DFT results

SnPtSe [Pbca, #61]; r2SCAN+rVV10; shear modulus 58 GPa; Young's modulus 148 GPa
La3BiO3 [C2/c]; r²SCAN; shear modulus 28 GPa; Young's modulus 72 GPa
Ir2YO6 [P-31m, #162]; r²SCAN; shear modulus 56 GPa; Young's modulus 152 GPa
W2VTa2C2 [I4/mmm, #139]; GGA-PBEsol; shear modulus 148 GPa; Young's modulus 382 GPa
Cu2SiO4 [P4_2/mcm, #132]; r2SCAN+U; shear modulus 37 GPa; Young's modulus 100 GPa
NdO2H2F [P2_1/m, #11]; r2SCAN+rVV10; shear modulus 31 GPa; Young's modulus 81 GPa
Cu4CdSn [F-43m]; r²SCAN; shear modulus 53 GPa; Young's modulus 139 GPa
W4Nb3ZrMgLi3O24 [R3, #146]; r²SCAN; shear modulus 53 GPa; Young's modulus 135 GPa
Al3BO6 [Pnma, #62]; r²SCAN; shear modulus 149 GPa; Young's modulus 368 GPa
MoO3 [R3m, #160]; r2SCAN+rVV10; shear modulus 28 GPa; Young's modulus 78 GPa
AlMo2Ge3 [P4mm, #99]; r²SCAN; shear modulus 130 GPa; Young's modulus 313 GPa
Au2Pd4Ag4Po4Te7 [R-3m, #166]; r2SCAN+rVV10; shear modulus 18 GPa; Young's modulus 49 GPa
Al2Ga3Ni8Mn2Si [R-3m, #166]; r²SCAN; shear modulus 53 GPa; Young's modulus 145 GPa
IrTe2 [Pnma, #62]; r²SCAN; shear modulus 45 GPa; Young's modulus 114 GPa
SnIn2ZnP4 [P-42m, #111]; r2SCAN+rVV10; shear modulus 38 GPa; Young's modulus 97 GPa
Pt3Ca2O8 [R-3m, #166]; r²SCAN; shear modulus 47 GPa; Young's modulus 126 GPa
LaRu3B2 [P6/mmm]; r²SCAN; shear modulus 103 GPa; Young's modulus 267 GPa
rutile ZnF2 [P4_2/mnm, #136]; r²SCAN; shear modulus 38 GPa; Young's modulus 102 GPa [experiment: shear modulus = 39.4 GPa]
VCrAl2 [Fm-3m]; r²SCAN; shear modulus 63 GPa; Young's modulus 161 GPa
Hf2CN [P4/mmm, #123]; r²SCAN; shear modulus 205 GPa; Young's modulus 490 GPa
Pt2PbS3 [P4_12_12, #92]; r²SCAN; shear modulus 15 GPa; Young's modulus 42 GPa
Ti2Ta2WN6 [C2/m]; GGA-PBEsol; shear modulus 176 GPa; Young's modulus 444 GPa
Ca5Ge2N6 [C2/m, #12]; r²SCAN; shear modulus 50 GPa; Young's modulus 126 GPa
SnHf2O6 [P2_1/c, #14]; r²SCAN; shear modulus 88 GPa; Young's modulus 230 GPa